gas-phase metathesis of Si(CH₃)₄ with SiH₃N(CH₃)₂ yielding Si(CH₃)₃(N(CH₃)₂) and SiH₃CH₃; transition-state theory with Eckart tunneling on PW6B95-D3(BJ)//ωB97X-D3(BJ) (remark: not checked against measurements); log10 k_HPL at 100 °C (k in cm³/molecule/s): -45.8; log10 k_HPL at 200 °C (k in cm³/molecule/s): -39.6; log10 k_HPL at 300 °C (k in cm³/molecule/s): -35.5; log10 k_HPL at 400 °C (k in cm³/molecule/s): -32.7